Task: estimate the r2SCAN on HSE06 geometries result for the Zn_Al-Zn_Al associate in w-aluminium nitride (charge -1, spin 1/2, about Cs symmetry, nucleus: N with 3 Al at 1.85 to 1.87 Å and 1 Zn at 2.04 Å, 3.12 Å from the atom with the most spin).
Answer: ¹⁴N NQCC 1.48 MHz and atomic spin population (Voronoi partitioning) 0.133 electrons